Calculated properties

orthorhombic InNi2Lu2 (space group Cmmm), structure optimized with r2SCAN, axes chosen so that b > a > c | r²SCAN | ballistic conductance per area (across the (111) plane): 0.676 ×10¹⁵ S/m²
(0001)-oriented β-Si3N4 with a mixed surface termination of F (6.0 per nm²) and NH (6.0 per nm²), ligand transfer F* + HCl → Cl* + HF, which hands Cl to a top Si atom (originally bonded to 3 N and 1 F), surface unit cell of 1.50 nm² | RPBE//r2SCAN+rVV10 (remark: not checked against measurements) | adsorption energy before reaction (negative if bound): 0.09 eV | reaction energy (from the separated reactants to the separated products): 0.70 eV | reaction energy (from the separated reactants to the adsorbed products, before desorption): 0.77 eV | desorption energy of the gaseous product: -0.08 eV
amorphous InGaZnO4 bearing 6.9 OH groups per square nanometer, surface Ga atom (bonded to 4 O, and to Cl of the adsorbate; 1.0 Å below the adsorbate-free surface's top heavy atom) beside the adsorbed product of the step O-H* + HfCl4 → O-HfCl3* + HCl, coverage 0.86 × 10¹⁴ cm⁻² | r2SCAN ΔSCF on r2SCAN+rVV10 geometries (remark: its lab check passed, but had no case like this; one small patch, and a learned potential made the glass; the surface is metastable, as it has a lower form; the product may have lower forms) | core-level Ga 2p3/2 binding-energy shift (relative to the substrate's own line): 0.87 eV | initial-state part of the Ga 2p3/2 shift (relative to the substrate's own line): 0.54 eV | final-state (screening) part of the Ga 2p3/2 shift (relative to the substrate's own line): 0.33 eV
hydroxylated monoclinic HfO2(-111) with 2.3×10¹⁴ cm⁻² terminal and 2.3×10¹⁴ cm⁻² bridging OH groups, reaction O-H* + TaCl5 → O-TaCl4* + HCl (first ligand exchange), surface cell area 1.31 nm² | HSE06-D3(BJ)//r2SCAN+rVV10 (remark: r2SCAN+rVV10 missed its lab check on barriers; other bonds change too; the saddle may be that of another motion) | activation barrier (from the adsorbed state): 1.30 eV | transition-state energy (relative to the separated reactants): -2.08 eV | reverse barrier (from an intermediate): 0.26 eV | overall barrier (largest rise from any state to a later one, desorption included): 1.92 eV
the reaction ZrI2* → ZrI* + I* on Si-terminated ZrSi2(021) (axes c < a < b) | r2SCAN+rVV10//rev-vdW-DF2 (remark: this method puts whole depositions too far uphill) | reaction energy (each species adsorbed separately): -0.02 eV
a-Ga-Zn-O (cation ratio Ga:Zn = 1:1), Ga atom (bonded to 5 O; 3.85 Å from the defect) at an O vacancy holding two H (charge +2; as one H on metal and a hydroxyl; the missing O was bonded to 2 Ga and 2 Zn; nearest metals Ga at 1.8 Å, Zn at 2.6 Å, Zn at 2.9 Å, Ga at 3.0 Å and Zn at 3.1 Å) | HSE06 on r2SCAN geometries (remark: such values missed their lab check; a learned potential made the glass; the sign means little, as η is near 1) | quadrupole coupling C_Q of ⁷¹Ga: 9.7 MHz
ScF3(100) at its fivefold site, reaction Sc(NMe2)2* + F* → Sc vacancy + ScF(NMe2)2(g) at a top Sc atom (originally bonded to 5 F), surface unit cell of 1.62 nm² | ωB97M-V//r2SCAN+rVV10 (remark: not checked against measurements; a state may be metastable; the vacancy's form may be peculiar to r2SCAN+rVV10) | desorption energy of the etch product: 5.52 eV
amorphous SiO2 with 4.1 OH per nm², reaction O-H* + RuO4 → O-RuO3(OH)* at a full inhibitor layer of (dimethylamino)trimethylsilane (bound by SiMe3(NMe2) + H* → SiC3H9* + C2H7N; 2.8 per nm²), 1.45 nm² cell, gas at 10 Pa | transition-state theory on optB88-vdW//r2SCAN+rVV10 (remark: not checked against measurements; one patch of a glass that a learned potential made; the product can fall back, so it assumes a further step that takes 1 s; the slab has a lower form; with estimated vibrations) | log10 of the net rate per site in s⁻¹, ignoring competing reactions (150 °C): -28.3 | log10 of the net rate per site in s⁻¹, ignoring competing reactions (250 °C): -25.2 | log10 of the net rate per site in s⁻¹, ignoring competing reactions (350 °C): -23.1
aqueous cleavage of the Si-O bond of Si(CH3)-O at a corner of the cage Si4O6, whose other corners bear H (a cluster model of a low-k organosilicate) by water (helped by H3PO4), direct mechanism with no adduct intermediate, 3 additional explicit waters, etchant concentration 1 mol/L | PBE0-D3(BJ)/SMD//B3LYP-D4 (remark: this method missed its lab check) | Gibbs energy of the reactant complex relative to the separated reactants (25 °C): 18.0 kJ/mol | Gibbs energy of the transition state relative to the separated reactants (Si-O forms, Si-O breaks and 4 H transfers, 25 °C): 73.2 kJ/mol | Gibbs energy of the product complex relative to the separated reactants (25 °C): -45.6 kJ/mol
4H-SiC (space group P63mc), interstitial Ta, net spin 1 μB at charge +4 and 0 μB at charge +3 | HSE06 (remark: the same atoms are lower as another defect; an unsure charge correction; such values missed their lab check) | emission width at 0 K (electron capture at charge +4): 0.33 eV
SnO2(110) (rutile, initially clean) + 3.1 HCl(ads) per nm², reaction HCl(g) → HCl(surface, split or whole), surface unit cell of 1.29 nm² | HSE06//r2SCAN+rVV10 (remark: not checked against measurements; sensitive to the slab's thickness) | mean reaction energy (from zero up to this coverage): -2.02 eV | mean reaction energy (from 2.3 per nm² up to this coverage): -1.65 eV
gas-phase dissociation Mo(EtCp)H2 → Mo(EtCp)H + H | B2GP-PLYP-D3(BJ)//ωB97X-D3(BJ) (remark: not checked against measurements; a ground state's spin is unsure) | bond dissociation energy at 0 K: 2.67 eV
initial complex of In(CH3)3 with Al(CH3)2Cl on the gas-phase ligand-exchange pathway to In(CH3)2Cl + Al(CH3)3, spin multiplicity 1 | ωB97X-D3(BJ) | entropy at 298 K and 1 bar relative to the separated reactants: -204.7 J/(mol K) | In-Al distance (additional bond between the two reactants): 2.72 Å | In-Al Mayer bond order (additional bond between the two reactants): 0.18 | In-C distance (additional bond between the two reactants): 2.41 Å | In-C Mayer bond order (additional bond between the two reactants): 0.42 | total Hirshfeld charge on the first reactant's atoms: 0.16 e
amorphous Al2O3 with 7.2 OH per nm², reaction Mo(CO)6 → Mo(CO)5* + CO at a full inhibitor layer of iodoethane (bound by EtI + H* → C2H5* + HI; 4.5 per nm²), less one molecule per cell,, 1.11 nm² cell | HSE06-D3(BJ)//r2SCAN+rVV10 (remark: not checked against measurements; one patch of a glass that a learned potential made; the separated products may be too high; the slab has a lower form) | reaction energy (from the separated reactants to the separated products): 0.46 eV
HfCp(NMe2)3 adsorbed on Ge(100)-(2×1), with one H on each dimer atom, molecular adsorption, coverage 0.78 nm⁻² | r2SCAN+rVV10 (remark: not checked against measurements) | adsorption energy (negative if bound): -0.70 eV
C (space group Fd-3m), Ba on C's site, neutral | r²SCAN | displacement of Ba from the lattice site: 0.32 Å
C adatom on a freestanding h-BN monolayer | rev-vdW-DF2 | most stable charge with Fermi level in mid gap: 0.00 e
amorphous oxide with a metal composition of In:Ga:Zn = 2:2:1, O atom (of a hydroxyl; neighbours Ga at 1.96 Å (which has 5 O), In at 2.37 Å (5 O), In at 2.40 Å (6 O); H at 0.976 Å; 0.98 Å from the defect) at interstitial H (charge +1; as a hydroxyl; nearest metals Ga at 2.4 Å, In at 2.6 Å, In at 2.7 Å, In at 3.0 Å and Ga at 3.3 Å) | LAK on r2SCAN geometries (remark: such values missed their lab check; a learned potential made the glass; includes a lasting rearrangement of the glass) | quadrupole coupling C_Q of ¹⁷O: 5.55 MHz | field-gradient asymmetry η: 0.86
decomposition of adsorbed CHC to adsorbed CH and adsorbed atomic carbon on Al/Ir-terminated IrAl(110) | harmonic transition-state theory on rev-vdW-DF2 (remark: this method missed its lab check on barriers) | log10 of the forward rate constant in s⁻¹ (200 °C): -8.5 | log10 of the forward rate constant in s⁻¹ (300 °C): -4.7 | log10 of the forward rate constant in s⁻¹ (400 °C): -2.1 | log10 of the backward rate constant in s⁻¹ (300 °C, per site at unit coverages): 3.3
amorphous oxide with a metal composition of In:Ga:Zn = 2:1:2, O atom (bonded to 1 In, 1 Ga and 1 Zn; 2.67 Å from the defect) at interstitial H (charge -1; as a hydroxyl; nearest metals Ga at 2.3 Å, In at 2.4 Å, In at 2.6 Å, Zn at 2.7 Å and In at 2.9 Å) | r²SCAN (remark: not checked against measurements; a learned potential made the glass; metals trap two of the electrons, and in HSE06 such forms are almost never as stable as charge +1; without the cell's charged background, about 0.2 eV higher per unit of positive charge; with the core hole its sign may differ) | initial-state O 1s binding-energy shift (relative to its element's mean in the defect-free film): -0.33 eV | initial-state O 1s binding-energy shift (relative to the same atom without the defect): 0.01 eV
gas-phase reaction Rh(acac) + NH3 → RhH(acac)(NH2), acac: acetylacetonate | ωB97M-V//ωB97X-D3(BJ) (remark: this method missed its lab check on activation energies; a ground state's spin is unsure) | activation enthalpy at 298 K (from separated reactants, triplet path): 24.8 kJ/mol
clean (100) surface of silicon with p(2×2) ordering of buckled dimers, surface Si atom (bonded to 3 Si, and to N of the adsorbate; 0.4 Å below the adsorbate-free surface's top heavy atom; one of 3 alike) beside reacted Sn(NMe2)4 (split into C6H18N3Sn (on Si) and C2H6N (on Si)), coverage 0.85 × 10¹⁴ cm⁻² | r2SCAN+rVV10 (remark: other products may be lower) | shortest bond length Si-Si: 2.36 Å | longest bond length Si-Si: 2.39 Å | bond length Si-N (to the adsorbate): 1.85 Å
tetragonal titanium aluminide (space group P4/mmm), Ti randomly substituted for Al, concentration 12% on the aluminum sublattice, 5.9 per 100 sites overall | PBEsol | density of states at the Fermi level: 0.96 states/(eV atom)
polar Pca2_1 ZrO2(111) slab between the (0001) faces of two ruthenium electrodes shorted together, 6 cation planes thick, hcp Ru strained to fit the film, abrupt single-domain model, polarization counted from cubic fluorite, polarized from bottom to top, with one O vacancy in the outermost layer at the bottom interface, one per 46 Å², neutral cell | PBEsol with a finer k-mesh on r2SCAN+rVV10 geometries (remark: not checked against measurements) | vacancy formation energy (relative to O2 at 0 K, uncorrected): 3.43 eV
gas-phase dissociative electron attachment e⁻ + GaMe2(SH) → GaMe(SH) + CH3⁻ | CCSD(T)//ωB97X-D3(BJ) (remark: not checked against measurements) | thermochemical threshold energy at 0 K: 3.17 eV
SiO2 on Si(110), O vacancy (charge 0; 0.6 Å into the amorphous SiO2 from the interface; nearest its centre are Si at 1.2 Å, Si at 1.3 Å and O at 2.3 Å) in a stack | PBEsol on HSE06 geometries (remark: atoms' shifts narrowly missed their lab check; one small model of the interface) | initial-state O 1s binding-energy shift caused by the defect (mean over 2 atoms 3.7 Å from the defect's centre, the lower in value of 2 sorts there): -0.01 eV | initial-state O 1s binding-energy shift caused by the defect (one atom 3.7 Å from the defect's centre, the higher in value of 2 sorts there): 0.03 eV | initial-state O 1s binding-energy shift caused by the defect (one atom 3.8 Å from the defect's centre): 0.02 eV | initial-state Si 2p binding-energy shift caused by the defect (one atom 4.0 Å from the defect's centre): 0.01 eV
Y-substituted polar orthorhombic Hf0.5Zr0.5O2 with Y on 12.5% of cation sites and 3.12% of the O sites vacant to compensate it, (001) film, 0% biaxial strain, Hf14Zr14Y4O62 SQS cell, single domain, axis 1 = long axis, axis 3 ∥ P (fluorite reference) | r²SCAN (remark: not checked against measurements) | piezoelectric constant e33: -0.61 C/m² | piezoelectric constant e31: -0.33 C/m² | piezoelectric constant e32: -1.08 C/m² | piezoelectric constant e15: 0.13 C/m² | piezoelectric constant e24: 0.67 C/m²
hexagonal titanium (space group P6_3/mmc), {10-10}⟨11-20⟩ edge dislocation, Burgers vector b = 1/3⟨11-20⟩, ξ ∥ [0001], glide plane (1-100), periodic dipole array, core–core distance 23 Å | PBEsol (remark: not checked against measurements) | lowest change in an atom's Voronoi volume from the bulk (at the core): -4.4 % | highest change in an atom's Voronoi volume from the bulk (at the core): 10.2 % | width holding 25% to 75% of the edge component's slip: 10.8 Å
NiSi(010) (bare, space group Pnma, shortest axis b), HfCl4 adsorbed on a full inhibitor layer of aniline (bound by aniline → C6H6N* + H*; 2.7 per nm²), 1.13 nm² surface unit cell | transition-state theory on optB88-vdW//r2SCAN+rVV10 (remark: not checked against measurements; the slab has a lower form; with estimated vibrations) | Arrhenius activation energy of molecular desorption (250 °C): 1.12 eV | log10 of the rate constant of molecular desorption in s⁻¹ (150 °C): 4.6 | log10 of the rate constant of molecular desorption in s⁻¹ (250 °C): 7.2 | log10 of the rate constant of molecular desorption in s⁻¹ (350 °C): 8.9
rutile TiO2 with 1 Zr for Ti in 8 formula units, (001) film at 0% biaxial strain, space group C2/m | DD-PBE0 on r2SCAN+rVV10 geometries (remark: not checked against measurements) | calculated band gap: 3.23 eV
gas-phase dissociation SnMe3Br → SnMe2Br + CH3 | ωB97M-V//ωB97X-D3(BJ) (remark: not checked against measurements) | bond dissociation energy at 0 K: 2.93 eV
SiFI2 on the Si-terminated PtSi(011) surface (axes b < a < c) | r2SCAN+rVV10//rev-vdW-DF2 (remark: the same calculation in rev-vdW-DF2 missed its lab check) | formation energy (against HF(g), SiH4(g), HI(g) and H2(g)): -4.05 eV